Computed values

According to LAK, the (110) surface plane of anatase (titanium dioxide) (t_film = 6.7 Å) (remark: doubtful: it includes the strain energy of another functional's geometry) has a surface energy σ of 1.66 J/m2. In experiments on TiO2 (anatase, I41/amd), the mean surface energy is 0.74 J/m² (anhydrous surface).